First-principles data

Formula & System & Functional & Remark & Result \\
\hline
Al/Co-terminated CoAl(110) with one outermost Al atom replaced by In & - & BEEF-vdW on rescaled rev-vdW-DF2 geometries & the same calculation in rev-vdW-DF2 missed its lab check on pure metals & substitution energy (In taken from gaseous InH3 minus 3/2 H2, Al returned to solid Al) -1.51 eV; segregation energy (from the like site 4.1 Å deep, negative if this site is favored) -1.77 eV \\
reaction Ru(C2H5)Cp(CO)2* → Ru(cyclo[CCHCHCHCH])(C2H5)(CO)2* + H* on Ru(10-11) & - & harmonic transition-state theory on r²SCAN+rVV10//rev-vdW-DF2 & the same calculation in rev-vdW-DF2 missed its lab check on barriers & log10 of the forward rate constant in s⁻¹ (200 °C) 12.2; log10 of the forward rate constant in s⁻¹ (300 °C) 12.3; log10 of the forward rate constant in s⁻¹ (400 °C) 12.4; log10 of the reaction probability per collision from the gas (300 °C) 0.0 \\
aminated monoclinic HfO2(001), with 3.8 bridging NH2 and 3.8 bridging OH per nm² & band of the scissor of NH2 bonded to two Hf (4 modes per cell), simulation cell of 1.1 nm² & DFT (PBEsol) & not checked against measurements; rough, from few k-points & infrared intensity (per cell, summed over both in-plane directions) 7.6 km/mol \\
rutile SnO$_2$ & interstitial gold, under the most favourable growth conditions for the dopant, Δμ_Au = 0 eV relative to the elemental phase & r²SCAN with HSE06 band edges & a lower state may be missing; an unsure finite-size correction; not checked against measurements & formation energy with Fermi level at valence band top (charge +4) 0.10 eV; formation energy with Fermi level at valence band top (charge +3) 0.33 eV \\
MgO & nitrogen diffusing interstitially, path: the lowest for long-range travel, charge +1 & DFT (PBEsol) & not checked against measurements & migration barrier 2.21 eV; migration volume (positive if pressure raises the barrier) 0.0 Å³ \\
amorphous Si$_3$N$_4$ with 4.3 NH$_2$ and 4.3 NH per 100 Å² of surface & reaction N-H* + MoCl5 → N-MoCl4* + HCl at a full inhibitor layer of pinacolborane (bound by HBpin + H* → BC6H12O2* + H2; 1.7 per nm²), supercell area of 1.16 nm² & HSE06-D3(BJ)//r²SCAN+rVV10 & not checked against measurements; its edge-sharing tetrahedra may be unusually reactive; one patch of a glass that a learned potential made; the slab has a lower form & transition-state energy (relative to the separated reactants) 0.15 eV; shift of the transition-state energy by the inhibitor (inhibited less uninhibited surface, each at its best site) 1.41 eV \\
clean RuAl(110) & Br atom (bonded to Si, and to Ru of the surface; one of 2 alike) of intact adsorbed SiBr4, areal coverage of 1.00 per square nanometer & r²SCAN+rVV10 & at best metastable, as a reacted form is lower & bond length Br-Si 2.24 Å; bond length Br-Ru (to the surface) 2.65 Å; height above the adsorbate-free surface's top heavy atom 2.7 Å \\
β-MoCl$_3$ & - & rev-vdW-DF2 & open d shells are described poorly without a U & energy of a C2/m structure above this one 0.001 eV/atom \\
In-Ga-Zn oxide (amorphous, 2:1:1 metal atomic ratio) & O atom (bonded to 3 In and 1 Zn; 3.50 Å from the defect) (the higher in coupling of 2 such) at an O vacancy (charge 0; the missing O was bonded to 2 In and 1 Ga; nearest metals Ga at 1.6 Å, In at 1.7 Å, In at 2.2 Å, Zn at 3.8 Å and In at 3.9 Å) & r2SCAN meta-GGA & such values missed their lab check; a learned potential made the glass & quadrupole coupling C_Q of ¹⁷O 2.21 MHz; field-gradient asymmetry η 0.86 \\
amorphous ternary oxide containing indium and gallium in a mole ratio of 1 to 2 & O vacancy (charge +1; the missing O was bonded to 3 Ga; nearest metals Ga at 1.9 Å, Ga at 2.0 Å, Ga at 2.5 Å, In at 3.2 Å and Ga at 3.3 Å) & r2SCAN meta-GGA & not checked against measurements; a learned potential made the glass; it may ionize in a larger cell; this form is never the stable one in HSE06 & standard deviation of the whole ESR pattern from In, Ga and H hyperfine splittings 110.2 mT; standard deviation of the whole ESR pattern from In, Ga and H hyperfine splittings (without the nucleus that adds most) 24.7 mT; participation ratio of the spin (as a share of a cell of about 180 atoms) 0.032 \\
Al in place of Hf paired with a vacancy of O at the 180° domain wall on (010) in polar orthorhombic (Pca21) HfO2 & with the tetragonal pattern reversed and the polar layers in register, which is locally Pbca, charge +1, defect at (0, 0, 0) and (0.25, -0.25, -0.25) of the non-polar parent's cell, 3-fold O site, one defect per 53 Å² of wall, wall moving with oxygen crossing the cation plane & LDA on r²SCAN+rVV10 geometries & not checked against measurements; a well on the path isn't counted; uncorrected for its images' field, which can attract the wall & highest overall climb for the wall to pass the defect (easier direction) 1.014 eV; highest overall climb for the wall to pass the defect (harder direction) 1.775 eV \\
gaseous WCp2⁻ & doublet, anion of: bis(cyclopentadienyl)tungsten & ωB97X-D3(BJ) & - & zero-point energy 4.487 eV \\